Computed values

[RPBE] Ta2MgBa3O9 in No. 164: calculated smallest direct gap = 3.58 eV